Calculated properties

Task: estimate the DFT (PBEsol) result for Ti incorporated on the C sublattice (TiC) in 3C-silicon carbide (charge state +1, 1 unpaired electron, off-center Ti, resembling a vacancy-interstitial pair) (remark: from a small supercell, whose images affect the defect strongly; sensitive to a small gap between the defect's levels).
Answer: stretching force constant between Ti and C (the 3 nearest C among the neighbors of Ti and of its starting site) 7.4 eV/Å², stretching force constant between Ti and Si (the 3 nearest Si among the neighbors of Ti and of its starting site) 13.8 eV/Å² and stretching force constant between Ti and Si (the 4th nearest Si among the neighbors of Ti and of its starting site) -0.7 eV/Å²